Computed values

| Formula | Symmetry | System | Method | Remark | ΔE$_f$ [eV] | measured |
|---|---|---|---|---|---|---|
| orthorhombic ordered Zr$_{0.75}$Hf$_{0.25}$O$_2$ | Amm2, orthorhombic | neutral V$_{\mathrm{O}}$ (site 6 of 6), 24-atom supercell, elemental reference states | MACE-MPA-0 (machine-learned potential) | - | 5.70 | - |
| rhombohedral ordered GaP$_{0.5}$Sb$_{0.5}$ | R3m, rhombohedral | neutral Sb$_{\mathrm{P}}$, 28-atom supercell, elemental reference states | PET-OMat-S (machine-learned potential) | - | 0.30 | - |
| trigonal Pb$_3$S$_2$Se | P$\bar{3}$m1, trigonal | neutral O$_{\mathrm{i}}$, 36-atom supercell, elemental reference states | SevenNet-0 (machine-learned potential) | - | -0.55 | - |
| fcc Cu | - | neutral V$_{\mathrm{Cu}}$, 27-atom supercell, elemental reference states | GFN1-xTB (tight binding) | - | 0.17 | Cu (fcc, Fm-3m): vacancy formation energy 1.3 eV |
| C16 NiZr$_2$ | I4/mcm, tetragonal | neutral V$_{\mathrm{Ni}}$, Ni-rich limit, 24-atom supercell | PET-OMat-S (machine-learned potential) | - | 2.01 | - |
| monoclinic ordered Ge$_{0.5}$Si$_{2.5}$N$_4$ | Pm, monoclinic | neutral Ge$_{\mathrm{Si}}$ (site 4 of 5), 28-atom supercell, elemental reference states | vdW-DF-cx | doubtful: it includes the strain energy of another functional's geometry | 2.86 | - |
| rhombohedral PbSeSnTe | R3m, rhombohedral | neutral Pb$_{\mathrm{Sn}}$, 28-atom supercell, elemental reference states | PBE | doubtful: it includes the strain energy of another functional's geometry | -0.17 | - |
| Hf2W2C3 | R-3m | neutral C-on-Hf antisite, 28-atom cell, from the pure elements | r²SCAN | doubtful: it includes the strain energy of another functional's geometry | 1.54 | - |